Compound, Space group, Case, Functional, Result
CaPtGa5, P4/mmm, -, HSE06, density of states within about 0.4 eV of the Fermi level 0.252 states/eV per atom
K3Cu2F7, I4/mmm, "neutral K vacancy (12-fold site), 24-atom cell", SCAN+rVV10, density of states within about 0.4 eV of the Fermi level 0.113 states/eV per atom; spin polarisation near the Fermi level -98.97 %; net spin moment of the cell 5 μB; largest spin moment on one atom 0.935 μB
RhPt2, "I4/mmm, #139", -, HSE06, density of states within about 0.4 eV of the Fermi level 1.174 states/eV per atom
TaRu5Al4, "P-1, #2", "neutral ruthenium vacancy (next to 6 Al, 6 Ru and 2 Ta), 30-atom supercell", r2SCAN, density of states within about 0.4 eV of the Fermi level 0.516 states/eV per atom
Sn5Ge7, P3, "Ga substituting for Sn (next to 1 Ge and 3 Sn), 1 in 15", LDA, density of states within about 0.4 eV of the Fermi level 0.134 states/eV per atom
Sc2Rh5P2, "P4/mmm, #123", -, r2SCAN, density of states within about 0.4 eV of the Fermi level 0.488 states/eV per atom
ScZr9In2, "P4/mmm, #123", -, HISS, density of states within about 0.4 eV of the Fermi level 0.808 states/eV per atom
NbRhP, Pnma, "neutral O interstitial, 24-atom cell", HSE06, density of states within about 0.4 eV of the Fermi level 0.394 states/eV per atom
La2BiO2, I4/mmm, "Hf substituting for Bi, 11.1% Hf", PBEsol, density of states within about 0.4 eV of the Fermi level 0.304 states/eV per atom
Ti8GaC4, "I4/m, #87", -, HSE06, density of states within about 0.4 eV of the Fermi level 0.393 states/eV per atom
AgCu2, "Fd-3m, #227", "neutral silver vacancy, 24-atom supercell", WC, density of states within about 0.4 eV of the Fermi level 0.314 states/eV per atom
Ag2Au6InSb, C2, -, r²SCAN-L, density of states within about 0.4 eV of the Fermi level 0.271 states/eV per atom